Σ35 (513)[11-2] symmetric tilt grain boundary in fcc Cu, strained perpendicular to the boundary plane at 0 K, in-plane lattice constants frozen, 40-site cell, smallest lateral dimension 4.4 Å, interboundary distance 12 Å by RPBE (remark: not checked against measurements; the boundary rearranged before its highest stress) => relative change in ideal tensile strength versus bulk loaded along the same direction in the primitive cell -17.4 %